Calculated properties

formula & symmetry & system & functional & remark & result \\
\hline
hafnium tungsten nitride HfW3N2 & P4mm & neutral tungsten vacancy (site 2 of 3), 24-atom cell & HSE06 hybrid DFT & - & density of states within about 0.4 eV of the Fermi level 0.319 states/eV per atom \\
LaIr2Zn2B & P4/mmm & Sr substituting for La, 1 in 4 & r2SCAN+D3(BJ) & - & density of states within about 0.4 eV of the Fermi level 0.285 states/eV per atom \\
Rb2WClI2Br3 & Fmm2 & - & mBEEF & - & theoretical band gap 0.0 eV \\
TiZn3 intermetallic & - & (0001) film, about 8 Å thick & SCAN+rVV10 & - & density of states within about 0.2 eV of the Fermi level 0.773 states/eV per atom \\
manganese rhodium telluride MnRhTe & F-43m & - & DFT (PBEsol) & - & volume 19 Å³ per atom \\
Al5As3Sb2 & Imm2 & (100) surface plane, 8.3 Å film & HSE06 hybrid DFT & - & mean distance to the nearest neighbour 2.481 Å; distance between the film's outermost nuclei 7.093 Å; shortest distance between two atoms 2.427 Å \\
rhenium phosphide Re3P4 & P-1 & neutral phosphorus vacancy (next to 1 P and 4 Re), 35-atom cell & HSE06 hybrid DFT & - & density of states within about 0.4 eV of the Fermi level 0.297 states/eV per atom \\
barium magnesium gold germanide Ba2MgAu4Ge3 & P-4m2 & neutral antisite gold on the germanium sublattice (4-fold site), 30-atom cell & r2SCAN meta-GGA & - & mean outward shift of the defect site's first shell of neighbours 0.190 Å; largest shift of a host atom 0.191 Å \\
NiBi2F8 & C2/m & sheet, 2 layers & HSE06 hybrid DFT & not the ground state & theoretical band gap 5.4 eV \\
CsUAuTe3 & Cmcm & - & TM & - & theoretical band gap 0.0 eV \\
La6CoZn2 intermetallic & P-62m & neutral lanthanum vacancy (14-fold site), 27-atom cell, from the pure elements & r2SCAN+rVV10 & doubtful: it includes the strain energy of another functional's geometry & defect formation energy 1.6 eV \\
Ru2Al3 intermetallic & I4/mmm & substitutional lithium impurity at the ruthenium site, 1 in 18 & r2SCAN meta-GGA & - & lattice constant a 3.077 Å; lattice constant c 14.34 Å; mean distance from the doped site to its 14 nearest neighbours 2.801 Å; change in volume per atom 0.378 % \\
Co4Ni5Cu intermetallic & Cm & - & r2SCAN meta-GGA & - & net moment 1.1 μB per atom \\
YSc2AlN4 & R-3m & - & HSE06 hybrid DFT & - & theoretical widest gap near the Fermi level 1.140 eV; theoretical gap between filled and empty levels 1.140 eV \\
Cd7Se6Te & R3m & neutral Cd vacancy (site 7 of 7), 42-atom cell & HSE06 hybrid DFT & doubtful & theoretical widest gap near the Fermi level 1.048 eV \\
Cs2SiS3 & C2/m & neutral S-on-Si antisite, 36-atom cell, from the pure elements & rev-vdW-DF2 & doubtful: it includes the strain energy of another functional's geometry & defect formation energy 3.4 eV \\
ScAu3 & Pmmn & - & rSCAN & doubtful: it includes the strain energy of another functional's geometry & energy of formation -0.7 eV per atom \\
magnesium molybdenum oxide Mg2Mo3O8 & P63mc & substitutional vanadium impurity at the molybdenum site, 1 in 6 & r2SCAN+D3(BJ) & doubtful: it includes the strain energy of another functional's geometry & substitution energy -1.7 eV \\
W2Nb2S5Se3 & Pm & substitutional chlorine impurity at the sulfur site (site 2 of 5), 1 in 10 & rev-vdW-DF2 & - & density of states within about 0.4 eV of the Fermi level 0.427 states/eV per atom \\
Ca6PdBi2 intermetallic & P-62m & - & optB88-vdW & doubtful: it includes the strain energy of another functional's geometry & energy of formation -0.7 eV per atom \\
Sc4CoCu3 intermetallic & P4/mmm & - & r2SCAN meta-GGA & - & bulk modulus 96 GPa \\
Pd15AgSn4 & P4/mmm & neutral Pd vacancy (site 4 of 6), 40-atom cell, from the pure elements & r2SCAN+SOC & doubtful: it includes the strain energy of another functional's geometry & defect formation energy 1.2 eV \\
ScYAs2O8 & I-4m2 & neutral hydrogen interstitial, 36-atom cell & r2SCAN meta-GGA & - & largest shift of a host atom 0.604 Å \\
Hf6RuGa2 intermetallic & P-62m & - & SCAN & - & density of states within about 0.4 eV of the Fermi level 0.931 states/eV per atom \\